Computed values

ordered Sn0.2Ge0.8Se0.8Te0.2 (R3m), -1.5% biaxial strain in the (0001) plane / PBEsol (remark: doubtful: it relaxed to a cell whose proportions differ from the given one's by over 8%) / lowest optical phonon at the zone centre (negative if imaginary): 44.17 cm⁻¹
K2AgIrCl6 (P-3m1), +1% uniaxial strain along [1-100] / MACE-MPA-0 (machine-learned potential) / lowest optical phonon at the zone centre (negative if imaginary): -31.47 cm⁻¹
beta-tungsten, +1.5% biaxial strain in the (001) plane, other dimensions held / GFN1-xTB (tight binding) / lowest optical phonon at the zone centre (negative if imaginary): 28.78 cm⁻¹
LaAuGa2 (R-3m), +1.5% biaxial strain in the (0001) plane / HSE06 / lowest optical phonon at the zone centre (negative if imaginary): 69.42 cm⁻¹
CdZn4O5 (R3m), +1% biaxial strain in the (0001) plane / HSE06 / lowest optical phonon at the zone centre (negative if imaginary): 43.71 cm⁻¹
ordered Mg0.75Hg0.25O (P4/nmm) / SevenNet-0 (machine-learned potential) / lowest optical phonon at the zone centre (negative if imaginary): -158.6 cm⁻¹
ordered Hg0.2Mg0.8Se0.4Te0.6 (R3m) / PBEsol / lowest optical phonon at the zone centre (negative if imaginary): 18.34 cm⁻¹
Cs5AuI4 (I4/mmm) / PBEsol / lowest optical phonon at the zone centre (negative if imaginary): 10.93 cm⁻¹ / mean electronic relative permittivity: 3.026 / long-wavelength refractive index (mean over directions): 1.740 / birefringence (extraordinary less ordinary index): -0.001